| Compound | Case | Theory | Remark | Harmonic free energy of adsorption at 10 Pa (200 °C) [eV] | Harmonic free energy of adsorption at 10 Pa (300 °C) [eV] | Harmonic free energy of adsorption at 10 Pa (400 °C) [eV] |
|---|---|---|---|---|---|---|
| RuO2/Ru(10-15) adsorption system | - | rev-vdW-DF2 | this method missed its lab check on binding energies | -5.18 | -4.90 | -4.63 |
| Rh(MeCp)(chd) adsorbed on Rh(111) | chd: 1,3-cyclohexadiene | r2SCAN+rVV10//rev-vdW-DF2 | the same calculation in rev-vdW-DF2 missed its lab check on binding energies; the slab's lower magnetic state isn't used | -0.45 | -0.18 | 0.09 |
| atomic Br adsorbed on Si-terminated hexagonal MoSi2(10-11) | - | rev-vdW-DF2 | this method missed its lab check on binding energies; the surface itself rearranges | -2.12 | -1.91 | -1.70 |
| SiCl3N(C(CH3)(NCH3))(CH3) adsorbed on Si-terminated IrSi(011) (axes b < a < c) | - | r2SCAN+rVV10//rev-vdW-DF2 | the same calculation in rev-vdW-DF2 missed its lab check on binding energies; a lower, chelated state may have been missed | -0.14 | 0.17 | 0.49 |
| Al(CH3)2I/Mo(321) adsorption system | - | r2SCAN+rVV10//rev-vdW-DF2 | the same calculation in rev-vdW-DF2 missed its lab check on binding energies; some starts fell apart, so it may be short-lived | -2.09 | -1.79 | -1.49 |
| Hf(N(CH3)2)4 adsorbed on Hf/N-terminated HfN(100) | - | optB88-vdW//rev-vdW-DF2 | the same calculation in rev-vdW-DF2 missed its lab check on binding energies; the program warned about an electronic state | -1.57 | -1.18 | -0.80 |
| C2H6 adsorbed on Si-terminated ZrSi2(021) (axes c < a < b) | - | rev-vdW-DF2 | this method missed its lab check on binding energies | 0.73 | 0.92 | 1.10 |
| HBr/C49-TiSi2(021) (Si-terminated, a < c < b) | - | optB88-vdW//rev-vdW-DF2 | the same calculation in rev-vdW-DF2 missed its lab check on binding energies; some starts fell apart, so it may be short-lived | 0.72 | 0.92 | 1.13 |
| Al(CH2CHCH2)(C2H5)2 adsorbed on CoAl(110) exposing both Al and Co atoms | - | rev-vdW-DF2 | this method missed its lab check on binding energies; a bond is so stretched that an adsorbate may be little more than its pieces | -1.45 | -1.16 | -0.88 |
| CH2NH adsorbate on RuAl(100), Al-terminated | - | optB88-vdW//rev-vdW-DF2 | the same calculation in rev-vdW-DF2 missed its lab check on binding energies | -0.50 | -0.23 | 0.03 |
| Al(CH3)Br2 adsorbate on Al3Ti(110), Al-terminated | - | RPBE//rev-vdW-DF2 | the same calculation in rev-vdW-DF2 missed its lab check on binding energies | 0.33 | 0.59 | 0.85 |
| [CH3][N]1[SiH]2[N]([CH3])[C]12[CH3] adsorbed on Ir(111) | - | optB88-vdW//rev-vdW-DF2 | the same calculation in rev-vdW-DF2 missed its lab check on binding energies; a pose with a barely broken bond is lower; some starts fell apart, so it may be short-lived | -2.23 | -1.87 | -1.52 |
| C2H2 adsorbed on IrAl(110) exposing both Al and Ir atoms | - | optB88-vdW//rev-vdW-DF2 | the same calculation in rev-vdW-DF2 missed its lab check on binding energies | -1.31 | -1.05 | -0.79 |
| CH3CH(CH3)NCHCH3 adsorbed on Al-terminated θ-CuAl2(001) | - | RPBE//rev-vdW-DF2 | the same calculation in rev-vdW-DF2 missed its lab check on binding energies | 0.61 | 0.91 | 1.20 |
| H2O adsorbed on Al/Ni-terminated NiAl(110) | - | RPBE//rev-vdW-DF2 | the same calculation in rev-vdW-DF2 missed its lab check on binding energies | 0.88 | 1.10 | 1.31 |
| C2H4 adsorbed on the Si-terminated (112) surface of tetragonal WSi2 | - | r2SCAN+rVV10//rev-vdW-DF2 | the same calculation in rev-vdW-DF2 missed its lab check on binding energies | -0.33 | -0.07 | 0.18 |
| RhI3 adsorbed on RhAl(110) exposing both Al and Rh atoms | - | rev-vdW-DF2 | this method missed its lab check on binding energies; some starts fell apart, so it may be short-lived | -4.77 | -4.48 | -4.20 |
| SiH3OCH(CH2N(CH3)2)(CH3)* on NiSi2(111) (Si-terminated) | - | rev-vdW-DF2 | this method missed its lab check on binding energies; some starts fell apart, so it may be short-lived | 0.53 | 0.81 | 1.08 |
| H2O adsorbed on the NiSi (010) facet terminated by nickel and silicon (b axis shortest, c axis longest) | - | rev-vdW-DF2 | this method missed its lab check on binding energies | 0.53 | 0.76 | 0.99 |
| Al(N(CH3)2)Br2 fragment on the aluminum/Sc-terminated Al3Sc(111) surface | - | r2SCAN+rVV10//rev-vdW-DF2 | the same calculation in rev-vdW-DF2 missed its lab check on binding energies | -0.71 | -0.42 | -0.13 |
| CpH adsorbed on Si/Ti-terminated Ti5Si3(0001) | - | r2SCAN+rVV10//rev-vdW-DF2 | the same calculation in rev-vdW-DF2 missed its lab check on binding energies; run without spin, with rev-vdW-DF2's change with spin added; the program warned about an electronic state | -1.05 | -0.77 | -0.50 |
| MoOBr2 adsorbate on Mo3Si(110), Si-terminated | - | optB88-vdW//rev-vdW-DF2 | the same calculation in rev-vdW-DF2 missed its lab check on binding energies | -2.58 | -2.28 | -1.98 |
| Co/Si-terminated CoSi(100) with adsorbed cyclo-CH2CH2CH2CH2CH2 | - | r2SCAN+rVV10//rev-vdW-DF2 | the same calculation in rev-vdW-DF2 missed its lab check on binding energies; the slab's lower magnetic state isn't used | 0.46 | 0.70 | 0.93 |
| WOBr3 adsorbed on W(110) | - | r2SCAN+rVV10//rev-vdW-DF2 | the same calculation in rev-vdW-DF2 missed its lab check on binding energies; a bond is so stretched that an adsorbate may be little more than its pieces; some starts fell apart, so it may be short-lived | -4.23 | -3.92 | -3.61 |